Computed values

We ran LAK on r²SCAN geometries on a Zn atom (bonded to 4 O at 1.95 to 2.07 Å) in amorphous InGaZnO4 (cooled at 270 K/ps) (defect-free, quenched sample 5) (remark: such values missed their lab check; a learned potential made the glass) and found that its ⁶⁷Zn quadrupole coupling constant (C_Q) is 21.3 MHz.
We ran DD-RSH-CAM on As on O's site in monoclinic ZrO2 [P21/c] (on the 4e site with 3 Zr + 1 O neighbours at a mean 2.21 Å) and found that its distance between As and its nearest neighbor O in the +5 charge state is 1.75 Å, its arsenic displacement from the lattice site in the +5 charge state is 1.74 Å, its distance between As and its nearest neighbor O in the +3 charge state is 1.78 Å, its arsenic displacement from the lattice site in the +3 charge state is 1.43 Å, its distance between As and its nearest neighbor O in the +1 charge state is 1.92 Å and its arsenic displacement from the lattice site in the +1 charge state is 1.44 Å.
We ran r²SCAN+rVV10//rev-vdW-DF2 on Rh(C2H5)* dissociation to Rh* + C2H5* over Al/Rh-terminated RhAl(110) (remark: this method puts whole depositions too far uphill) and found that its reaction energy for separately adsorbed reactants and products is 0.54 eV.
We ran ωB97M-V//ωB97X-D3(BJ) on gaseous FeI⁺ (cation of: iron monoiodide) and found that its spin multiplicity of the ground state is 5.
We ran PBEsol on r²SCAN geometries on Al dissolved interstitially in a-SiCN:H with 39% H (cell average, taking the minimum-energy configuration from each cell) (remark: not checked against measurements; the glass is a bond-switching model; charge or spin leaves the guest in some cells) and found that its (+1/0) CTL above the VBM is 2.30 eV.
When O on F's site in rutile MgF2 [P42/mnm] is calculated with G₀W₀@r²SCAN + r²SCAN relaxation energies (remark: the host's gap may be too narrow; not converged with the cell's size; not checked against measurements), the acceptor ionization energy (0/−1) is 7.38 eV.
When CH3I on Mo(111) is calculated with rev-vdW-DF2, the minimum bond length from adsorbed-species iodine to surface molybdenum is 2.89 Å, the internal C-H bond length of the adsorbate is 1.09 Å and the internal C-I bond length of the adsorbate is 2.28 Å.
When the reaction BH3(g) → BH2* + H* (dissociative adsorption; BH2 goes to the C atom and H to the Si atom) at two bonded surface atoms (bare Si and bare C) on 4H-SiC (11-20) surface with the remaining sites H-covered (cell cross-section 1.07 nm² parallel to the surface) is calculated with r²SCAN+rVV10, the bond distance of the new B-C bond in the product state is 1.55 Å and the bond distance of the new H-Si bond in the product state is 1.49 Å.
When the Bi_2 cluster on Ru(0001) with a 1/4 ML (2×2) O overlayer in hcp hollow sites (most stable structure located, not reacted with the substrate) is calculated with PBEsol (remark: the same calculation in r2SCAN+rVV10 missed its lab check), the average adatom–adatom binding energy per atom of the cluster, isolated-adatom reference (positive = attractive) is -0.10 eV, the energy required to detach a single atom from the cluster onto the bare surface as an isolated adatom is -0.20 eV and the binding energy per atom relative to free atoms (positive = bound) is 3.96 eV.
When H⁺ release from C4H6O6 forming C4H5O6⁻ in aqueous medium (ligand, in any protonation state: L-tartrate) is calculated with r²SCAN-D4/SMD//B3LYP-D4 with no outer waters and a literature proton hydration energy (remark: the same calculation in ωB97M-V/SMD missed its lab check; the method's mean absolute error on like measurements is 3.4 log units), the pK_a at 25 °C is 3.1.
When HfCp(NMe2)3 adsorbed on β-Si3N4(0001) with 6.0 OH and 6.0 NH per nm² (coverage 0.67 per nm², reacted: HfC11H24N3 (with H from the surface, on O)) is calculated with r²SCAN+rVV10 (remark: not checked against measurements; the surface is metastable, as it has a lower form; other products may be lower), the E_ads for reactive adsorption from the gas phase (negative if exothermic) is -1.45 eV.
When aqueous-phase Si–Cl bond breaking induced by the HF2⁻ ion in Si(SiH3)3–Cl (model cluster for halogen-etched silicon) (1 M etchant, +3 explicit H2O, direct reaction, no adduct formed) is calculated with ωB97M-V/C-PCM//B3LYP-D4 (remark: this method missed its lab check; no saddle was found, so a constrained structure stands in for it), the Gibbs free energy of the transition state (Si–F formation, Si–Cl cleavage) relative to the separated reactants at 25 °C is 63.2 kJ mol⁻¹.
We ran transition-state theory on rev-vdW-DF2//r²SCAN+rVV10 on the reaction HfCp(NMe2)3 → C11H22HfN3* + H* (by C-H scission; HfCp(NMe2)3 = (cyclopentadienyl)tris(dimethylamido)hafnium) at a full inhibitor layer of ethanethiol (bound by EtSH → C2H5S* + ½ H2; 6.1 per nm²), less one molecule per cell, on bare copper(111) (A = 1.48 nm², P = 10 Pa) (remark: not checked against measurements; a product has no bond to the surface, and might desorb; assumes that the H is carried off; the inhibitors move aside, over an unknown barrier; with estimated vibrations) and found that its base-10 logarithm of the per-site net rate in s⁻¹ at 150 °C, assuming no competing reactions is -14.7, its base-10 logarithm of the per-site net rate in s⁻¹ at 250 °C, assuming no competing reactions is -12.4 and its base-10 logarithm of the per-site net rate in s⁻¹ at 350 °C, assuming no competing reactions is -10.8.
We ran r²SCAN+rVV10 on a substrate-free Hf0.5Zr0.5O2 film with a thickness of 6 cation layers, cut parallel to the (001) plane of the polar Pca21 crystal (polar axis c, Hf and Zr in alternate planes, 1×2 cell, with 2 × (OH⁻ added on the positive face and H⁺ added on the negative face), doped with 1 Ti for Hf per 53 Å² cell, dopants in the outermost cation layer at the polarization's positive face) (remark: not checked against measurements) and found that its mean Ti ECoN is 4.2, its mean Ti–ligand bond length is 1.867 Å, its average Bader effective charge of Ti is 2.26 e and its mean bond-vector change far from the dopant atoms is 0.00 Å.
When the reaction HCl(g) → HCl(surface, split or whole) on HCl-adsorbed bixbyite Y2O3(111) (3.1 HCl/nm², initially bare) (simulation cell with a 1.94 nm² cross-section parallel to the surface) is calculated with RPA@PBEsol//r²SCAN+rVV10 (remark: not checked against measurements; a rebuilt layer, which a real surface needn't reach), the coverage-averaged reaction energy, 0 → this coverage is -2.71 eV.
When O at the asymmetric Σ75 52.2° GB with planes (3 -4 0)/(2 -11 10) in face-centred cubic Rh (most stable arrangement found, 3.69 solute atoms per nm²) is calculated with r2SCAN (remark: not checked against measurements; the solute changed the boundary's structure; a lower structure may exist), the ΔE_seg averaged per solute atom, reference most stable site in bulk Rh (negative = bound) is -1.86 eV.